## amorphous In-Ga-Zn oxide (In:Ga:Zn = 5:1:6), O atom (bonded to 4 In; 2.53 Å from the defect) at interstitial H (charge -1; as H on metal; nearest metals In at 1.9 Å, In at 2.0 Å, In at 2.2 Å, Zn at 2.9 Å and In at 3.5 Å)
LAK on r2SCAN geometries results
remark: such values missed their lab check; a learned potential made the glass; usually not the lowest form at this charge; includes a lasting rearrangement of the glass
C_Q (e²qQ/h) of ¹⁷O: 3.05 MHz

## N vacancy close to the Si(001)/Si4O5N2 interface, 0.4 Å into the amorphous Si4O5N2 from interface 1, at a site bonded to 3 Si
TASK results
remark: one site in one model; shallow levels aren't counted; the defect moves or rebonds away from this site
thermodynamically stable charge state with the Fermi level at the Si valence band maximum: 1 e
thermodynamically stable charge state for EF at the Si CBM: 0.00 e

## hydroxyl-terminated α-Al2O3(0001) at a bridging OH coverage of 15.3 nm⁻², C atom (in a molecule with no bond to the surface; bonded to H and 2 C; one of 5 alike) of intact adsorbed aniline, coverage 0.73 per nm²
HSE06 ΔSCF on r2SCAN+rVV10 geometries results
remark: not checked against measurements
core-level C 1s binding-energy shift (relative to C bonded to H and 2 C in gaseous aniline, 1.39 and 1.40 Å from its heavy neighbours): -0.49 eV

## amorphous Ga-Zn-O with Ga:Zn = 1:1, O vacancy (charge +1; the missing O was bonded to 3 Ga; nearest metals Ga at 1.8 Å, Ga at 2.0 Å, Ga at 2.1 Å, Zn at 3.3 Å and Zn at 3.6 Å)
LAK on r2SCAN geometries results
remark: not checked against measurements; a learned potential made the glass; this form is never the stable one in HSE06
In, Ga and H hyperfine-induced ESR width (SD of the full spectrum about its centre): 86.1 mT
standard deviation of the complete electron paramagnetic resonance line shape from hyperfine coupling to all indium, gallium and hydrogen nuclei but the single largest contributor: 8.2 mT
PR_spin (fraction of cell, ≈160 atoms): 0.039

## gas-phase reaction ScCp2(SiMe3) → ScCp2 + SiMe3
a collision-limit estimate on ωB97M(2)//PBE0-D3(BJ) results
remark: not checked against measurements
upper bound on log10(k∞/s⁻¹) at 200 °C: -5.8
upper bound on log10(k∞/s⁻¹) at 300 °C: -1.4
upper bound on log10(k∞/s⁻¹) at 400 °C: 1.7

## non-crystalline HfO2 with 6.7 surface OH groups per square nanometer, reaction O-H* + SiMe3(NHSiMe3) → O-SiMe3* + SiMe3(NH2) (SiMe3(NHSiMe3) = hexamethyldisilazane), 1.19 nm² cell, gas at 10 Pa
transition-state theory on HSE06-D3(BJ)//r2SCAN+rVV10 results
remark: r2SCAN+rVV10 missed its lab check on sticking probabilities; a lower path may exist; one patch of a glass that a learned potential made
Arrhenius activation energy of the reaction from the adsorbed state at 250 °C: 1.10 eV
log10 of the surface reaction rate constant relative to the adsorbed state, k in s⁻¹, T = 250 °C: 0.9
log10 of the reverse rate constant in s⁻¹ at 250 °C: -2.4
log10 of the reaction probability at 250 °C: -6.2

## amorphous In-Ga-Zn oxide (In:Ga:Zn = 1:3:2), Ga atom (bonded to 4 O; 3.39 Å from the defect) at an O vacancy holding one H (charge -1; as H on metal; the missing O was bonded to 3 Ga; nearest metals Ga at 1.4 Å, In at 2.1 Å, Zn at 2.4 Å, Ga at 3.3 Å and Ga at 3.4 Å)
LAK on r2SCAN geometries results
remark: such values missed their lab check; a learned potential made the glass; metals trap two of the electrons, and in HSE06 such forms are almost never as stable as charge +1
quadrupole interaction constant C_Q of the ⁷¹Ga nucleus: 17.6 MHz

## clean Ir(111), surface Ir atom (bonded to 9 Ir, and to O of the adsorbate; 0.1 Å above the adsorbate-free surface's top heavy atom) beside intact adsorbed acetic acid, coverage 0.98 per nm²
PBEsol ΔSCF on r2SCAN+rVV10 geometries results
Ir 4f7/2 core-electron binding energy (CEBE) from EF on a scale anchored to one measured line: 60.70 eV
Ir 4f7/2 CLS relative to the substrate component: -0.11 eV

## gaseous InMe3(PH3)⁻, doublet, in loosely held pieces, anion of: trimethyl(phosphine)indium
ωB97X-D3(BJ) results
energy of zero-point vibrations: 3.524 eV

## SiO2 on 3C-SiC(001), mean line of the regular C atoms inside the 3C-SiC in a stack
r2SCAN ΔSCF on HSE06 geometries results
remark: one small model of the interface
core-level C 1s binding energy (from the valence band maximum of 3C-SiC, calibrated to one measured line): 281.73 eV

## gas-phase reaction C6H5NH2 + cyclo[CH2SiH2CH2SiH2] → C6H5NHSiH2CH2SiH2CH3, second reactant: a molecular model of a carbosilane ring of two Si; surface modeled: a low-k organosilicate
ωB97M-V//ωB97X-D3(BJ) results
Eckart transmission coefficient for the highest-energy transition state at 100 °C: 1.1
Eckart transmission coefficient for the highest-energy transition state at 200 °C: 1.1
Eckart transmission coefficient for the highest-energy transition state at 300 °C: 1
Eckart transmission coefficient for the highest-energy transition state at 400 °C: 1

## gas-phase ion-pair dissociation e⁻ + LuF2 → LuF⁺ + F⁻ + e⁻
ωB97M-V//ωB97X-D3(BJ) results
remark: not checked against measurements
thermochemical threshold at 0 K: 9.58 eV

## O vacancy in low-density a-InGaZnO4 (density 5.24 g/cm³), 168-atom sample no. 7, Fermi level at the conduction band minimum, against ½O2
HISS results
remark: a learned potential made the glass; not checked against measurements
ΔEf of the most stable configuration among the sites, q = +2: 3.21 eV
ΔEf of the most stable configuration among the sites, q = 0: 2.53 eV

## cyclo[CH(SiCl3)CHCHCHCH]* on Si-terminated tetragonal MoSi2(112)
optB88-vdW//rev-vdW-DF2 results
remark: the same calculation in rev-vdW-DF2 missed its lab check
E_ads (negative if bound): -1.98 eV
formation energy relative to HCl(g), SiH4(g), CH4(g) and H2(g): 1.33 eV

## non-crystalline Ta2O5 with 4.7 surface OH groups per square nanometer, reaction O-H* + Si(nPr)(OMe)3 → O-Si(nPr)(OMe)2* + MeOH (Si(nPr)(OMe)3 = trimethoxy(propyl)silane), 1.27 nm² cell, gas at 10 Pa
transition-state theory on HSE06-D3(BJ)//r2SCAN+rVV10 results
remark: r2SCAN+rVV10 missed its lab check on sticking probabilities; one patch of a glass that a learned potential made; other bonds change too; the saddle may be that of another motion; the slab has a lower form
log10 of the reverse rate constant in s⁻¹ at 250 °C: -3.9

## isolated neutral F–Ar diatomic system, lowest electronic state found, the interaction energy over the bare nuclei's repulsion
scalar-relativistic r2SCAN results
remark: not checked against measurements
screening function Φ(R = 0.8 Å): 0.0282
screening function Φ(R = 0.9 Å): 0.0188
screening function Φ(R = 1 Å): 0.0129
screening function Φ(R = 1.1 Å): 0.00909
screening function Φ(R = 1.2 Å): 0.00661
screening function Φ(R = 1.3 Å): 0.00486

## w-AlN, germanium substituting for aluminum, charge +1, no free-carrier scattering, 1e20 defects/cm³
PBEsol (partly with r2SCAN force constants) + T-matrix and Boltzmann transport results
remark: the same calculation in r2SCAN missed its lab check on dopants that give free carriers; the defect's scattering is probably a little low
average inverse phonon lifetime due to defects at 2 THz: 0.48 ns⁻¹
average inverse phonon lifetime due to defects at 3 THz: 3.2 ns⁻¹
average inverse phonon lifetime due to defects at 4 THz: 15 ns⁻¹
average inverse phonon lifetime due to defects at 6 THz: 140 ns⁻¹
average inverse phonon lifetime due to defects at 8 THz: 62 ns⁻¹
average inverse phonon lifetime due to defects at 12 THz: 45 ns⁻¹

## diamond cubic Si (Fd-3m), Sn on Si's site next to interstitial F, charge 0, spin 1/2, about Cs symmetry
r2SCAN on HSE06 geometries results
remark: this charge is never the stable one; probably depends on the cell's size
net spin magnetization summed over all F sites: 0.02 electrons
net spin magnetization summed over all Si sites: 0.83 electrons
net spin magnetization summed over all Sn sites: 0.15 electrons

## a free-standing (101) film of 6 cation layers cut from rutile (P42/mnm) SnO2, with 1 × (O replaced by 2 F) on each face per 27 Å² cell
PBEsol on r2SCAN+rVV10 geometries results
remark: not checked against measurements
surface energy per unit area (mean of both faces, relative to the crystal and free HF and H2O at 0 K): 0.6 J/m2
energy relative to the bulk rutile (P42/mnm) phase and free HF and H2O at 0 K: 175.0 meV per cation
substitution energy per O replaced with 2 F, relative to the clean slab, with HF as reactant and H2O as by-product (negative if exothermic): -1.592 eV
absolute vacuum-level difference between the two surfaces: 0.00 eV

## SiMe3(OH) adsorbed on bare Rh(111), coverage 1.01 per nm², intact
rev-vdW-DF2 results
remark: the same calculation in r2SCAN+rVV10 missed its lab check
adsorption energy E_ads (negative = exothermic): -0.82 eV

## a-Si3N4 surface bearing 4.3 NH2 groups and 4.3 NH groups per nm², dichlorobis(cyclopentadienyl)hafnium adsorbed on a full inhibitor layer of acetic acid (bound by AcOH + NH2* → C2H3O2* + NH3; 4.3 per nm²), less one molecule per cell,, 1.16 nm² cell, gas at 10 Pa
transition-state theory on ωB97M-V//r2SCAN+rVV10 results
remark: not checked against measurements; one patch of a glass that a learned potential made; the slab has a lower form; with estimated vibrations
log10 θeq of the intact molecule at 250 °C, neglecting reactions: -3.1

## interstitial Cu in organosilicate glass (SiCOH) with a CH3/Si ratio of 2/3, Fermi level at mid-gap
PBEsol on r2SCAN geometries results
remark: not checked against measurements; the glass is a bond-switching model
equilibrium charge state: 1 e

## Sc,F-codoped t-Hf0.5Zr0.5O2 (P42/nmc) with 6.25% Sc on the cation sublattice and 3.12% F on the anion sublattice, stress-free, one quasi-random Hf15Zr15Sc2O62F2 cell
DFT-PBEsol results
remark: not checked against measurements; the cell is held, and may deform if free
orientationally averaged ε∞: 5.27

## amorphous In-Ga-Zn oxide (In:Ga:Zn = 3:2:1), O atom (bonded to 3 In and 1 Zn; to 3 In without the defect; 2.90 Å from the defect) at an O vacancy (charge +2; the missing O was bonded to 3 In and 1 Ga; nearest metals Ga at 2.1 Å, In at 2.3 Å, In at 2.4 Å, In at 2.8 Å and Zn at 2.9 Å)
LAK on r2SCAN geometries results
remark: such values missed their lab check; a learned potential made the glass; includes a lasting rearrangement of the glass
C_Q (e²qQ/h) of ¹⁷O: -1.48 MHz